When Hf2ZrSe4Te2 [C2/m] (biaxially strained by +3% in the (100) plane) is calculated with PBE, the calculated energy band gap is 0.0 eV.
When Mg5Zn2O7 [C2/m] is calculated with HSEsol, the calculated energy band gap is 4.7 eV.
We ran PBEsol on BaSrHf2O6 [Cmmm] (under uniaxial strain of +1.5% in the [100] direction, other dimensions fixed) and found that its calculated energy band gap is 3.6 eV.
We ran PBE on PbAsO3 [Fm-3m] and found that its calculated energy band gap is 0.3 eV.